Computed values

crystal  space group  case  functional  remark  result
Co3NiB2  Cmmm  Cu substituting for Co (site 3 of 3), 1 in 18  GGA-PBEsol  -  density of states N(E) averaged over approximately EF ± 0.4 eV 0.942 states/eV per atom; spin polarization near EF -34.81 %; total spin moment per cell 13.49 μB; maximum spin magnetic moment on a single atom 1.033 μB
AgInSTe  R3m  neutral Ag-on-Te antisite, 28-atom cell  PBE+D3  -  density of states N(E) averaged over approximately EF ± 0.4 eV 0.314 states/eV per atom
CaAl2Si2  P-3m1  under +1% of biaxial strain in the (0001) plane  MS2  -  density of states N(E) averaged over approximately EF ± 0.4 eV 0.095 states/eV per atom
AuInTe2  R3m  Sb substituting for Te (SbTe) (next to 3 Au and 1 In), 1 out of 14  DFT-LDA  doubtful  density of states N(E) averaged over approximately EF ± 0.4 eV 0.188 states/eV per atom